DFT results

Within r2SCAN+rVV10, magnesium mercury oxide (MgHg3O4) (#2) is found to have an E_f of -1.1 eV atom⁻¹.

Within r2SCAN, nickel molybdenum nitride (Ni3Mo8N12) (#162) is found to have an E_f of -0.5 eV atom⁻¹.

Mn4Li6TeF12 (#217) was studied in r2SCAN+U, where its E_f equals -2.8 eV atom⁻¹.

Within r2SCAN+rVV10, iridium tungsten oxide (IrWO5) (#14) is found to have an E_f of -1.6 eV atom⁻¹.

Within r2SCAN+rVV10, CaBr2F8 (P4/mcc) is found to have an E_f of -1.9 eV atom⁻¹.

Within r2SCAN+rVV10, vanadium pentoxide (#62) is found to have an E_f of -2.5 eV atom⁻¹. Experimentally, V2O5 (Pmmn) has a formation enthalpy of -373 kcal/mol, or -2.31 eV/atom (298 K).

Within r2SCAN, Y2HfSi (P42/n) is found to have an E_f of -0.4 eV atom⁻¹.

manganese ruthenium silicide (Mn3RuSi4) (#146) was studied in r2SCAN, where its E_f equals -0.4 eV atom⁻¹.

CaFeIn (P-62m) was studied in r2SCAN, where its E_f equals 0.1 eV atom⁻¹.

Within r2SCAN, Fe8La2Sr2Ge3Si5 (#99) is found to have an E_f of -0.4 eV atom⁻¹.

Within r2SCAN+rVV10, YZrAsS5 (Pna21) is found to have an E_f of -1.5 eV atom⁻¹.

RbCeHgO3 (Imm2) was studied in r2SCAN, where its E_f equals -2.3 eV atom⁻¹.

Within r2SCAN+rVV10, scandium aluminum phosphide (ScAlP) (#71) is found to have an E_f of -1.1 eV atom⁻¹.

intermetallic HfInGa2 (#139) was studied in r2SCAN, where its E_f equals -0.2 eV atom⁻¹.

lanthanum indium nitride (La2In3N5) (#194) was studied in r2SCAN, where its E_f equals -0.5 eV atom⁻¹.

CSb7 (#10) was studied in r2SCAN+rVV10, where its E_f equals 0.0 eV atom⁻¹.

zirconium tin oxide (Zr2SnO5) (#62) was studied in r2SCAN+rVV10, where its E_f equals -3.1 eV atom⁻¹.

Within r2SCAN+rVV10, T2-Al2MgC2 (#164) is found to have an E_f of -0.2 eV atom⁻¹.

Within r2SCAN, magnesium iridium oxide (Mg3IrO5) (#2) is found to have an E_f of -2.2 eV atom⁻¹.

lutetium nickel oxide (Lu2NiO4) (#36) was studied in r2SCAN+U, where its E_f equals -3.1 eV atom⁻¹.

Within r2SCAN+rVV10, K3SbTe3Se (#160) is found to have an E_f of -0.9 eV atom⁻¹.

indium tin antimonide (InSn3Sb) (#160) was studied in r2SCAN+rVV10, where its E_f equals -0.1 eV atom⁻¹.

calcium lanthanum oxide (Ca2La2O5) (#12) was studied in r2SCAN, where its E_f equals -3.4 eV atom⁻¹.

Ni3TiTe5 (P63/mmc) was studied in r2SCAN+rVV10, where its E_f equals -0.2 eV atom⁻¹.

zinc palladium gallium telluride (ZnPdGa2Te5) (#4) was studied in r2SCAN+rVV10, where its E_f equals -0.3 eV atom⁻¹.

Within r2SCAN, tungsten rhenium carbide (WReC2) (#44) is found to have an E_f of 0.0 eV atom⁻¹.

Within r2SCAN+rVV10, magnesium mercury telluride (MgHgTe2) (#122) is found to have an E_f of -0.6 eV atom⁻¹.

Within HSE06, lanthanum copper titanium oxide (La4CuTi2O11) (#38) is found to have an E_f of -3.1 eV atom⁻¹.

Within r2SCAN, lanthanum molybdenum nitride (LaMoN3) (#33) is found to have an E_f of -1.0 eV atom⁻¹.

CuAu-ordered InGaSb2 (P-4m2) was studied in r2SCAN+rVV10, where its E_f equals -0.2 eV atom⁻¹.

intermetallic YFe3Co2 (#191) was studied in r2SCAN, where its E_f equals -0.1 eV atom⁻¹.

Within r2SCAN, La3Au5Si2 (Cmcm) is found to have an E_f of -0.8 eV atom⁻¹.